DFT results

a parallel bilayer of WS2 sliding from AbA BcB to AbA CaC stacking, under a vertical pressure of 8 GPa, sites lettered from the bottom, anions in capitals; LDA (remark: not checked against measurements); 2D elastic constant C11 of one layer: 158.4 N/m; 2D elastic constant C12 of one layer: 32.1 N/m
parallel WSe<sub>2</sub> bilayer whose stacking order changes from AbA BcB to AbA CaC as one layer slides over the other, under a vertical pressure of 1 GPa, sites lettered from the bottom, anions in capitals; LDA (remark: not checked against measurements); 2D elastic constant C11 of one layer: 133.7 N/m; 2D elastic constant C12 of one layer: 23.4 N/m
parallel-aligned 2L GaSe under interlayer sliding from AbbA-BccB to AbbA-CaaC stacking, sites lettered from the bottom, anions in capitals; LDA (remark: not checked against measurements); 2D elastic constant C11 of one layer: 80.8 N/m; 2D elastic constant C12 of one layer: 19.1 N/m
antiparallel BL ZrSe<sub>2</sub> in the AbC AcB → AbC BaC sliding transition, at +4% biaxial strain, sites lettered from the bottom, anions in capitals; LDA (remark: not checked against measurements); 2D elastic constant C11 of one layer: 54.5 N/m; 2D elastic constant C12 of one layer: 5.6 N/m